DFT results

SiS2 [P63/mmc] was studied in DFT (LDA) (remark: doubtful: it includes the strain energy of another functional's geometry), where its total energy with respect to the Ibam structure equals 437.2 meV/atom.